First-principles data

Ba5Sb2O2 (space group #12) by DFT (r2SCAN) → calculated density 4.45 g/cc, E_hull (compound itself excluded from the hull) 137 meV/atom, atomisation energy per atom 4.18 eV/atom
Sr2Pt7In12 intermetallic (space group #174) by DFT (r2SCAN) → calculated density 10.64 g/cc, E_hull (compound itself excluded from the hull) 31 meV/atom, atomisation energy per atom 4.11 eV/atom, DOS(E_F) 0.32 per eV per atom
H14SiC4N2F6 (space group #2) by hybrid DFT (HSE06) → calculated smallest valence-to-conduction band separation at the same k-point 9.22 eV
ordered CdSiAs1.5P0.5 (space group #5) by hybrid DFT (HSE06) → calculated smallest valence-to-conduction band separation at the same k-point 1.74 eV